Ga2O3 (Pbcn), (100) surface, 11.0 Å film by HSE -> average nearest-neighbor distance 1.903 Å, slab thickness between the outermost nuclei 9.513 Å, minimum nearest-neighbour distance 1.845 Å
orthorhombic ordered Mg0.4Cd0.6S0.2Te0.8 (Imm2, No. 44), (100) face, 4.5 Å slab by HSE -> average nearest-neighbor distance 2.611 Å, slab thickness between the outermost nuclei 3.348 Å, minimum nearest-neighbour distance 2.382 Å